First-principles data

| crystal | symmetry | method | remark | barrier to splitting gaseous CH4 in RPBE [eV] | transition-state energy for splitting CH4 in RPBE [eV] | energy of CH4's fragments side by side in RPBE [eV] |
|---|---|---|---|---|---|---|
| (10-12) hexagonal thorium rhodium phosphide ThRhP surface | #194 | RPBE | on (10−12), nearest to Rh | 0.94 | 0.94 | 0.06 |